First-principles data

compound; symmetry; system; theory; surface energy [J m⁻²]
ZrRh2Cd; Fm-3m; (210) slab; r2SCAN meta-GGA; 1.96
CaPdF4; I4/mcm; (001) slab; r2SCAN meta-GGA; 0.54
Zr3N; P6_3/mmc; (10-13) slab; r2SCAN meta-GGA; 1.77
Hf2IrN2; I4/mmm; (107) surface; DFT (PBEsol); 2.33
Nd2MgZrO6; P2_1/c; (010) slab; r2SCAN meta-GGA; 1.38
ScZr2Si2; P4/mbm; (001) slab; r2SCAN meta-GGA; 2.09
NiGeSi; F-43m; (111) slab, non-spin-polarized; RPBE; 0.70
Tb3NS3; Pnma; (100) slab; r²SCAN+D4; 0.62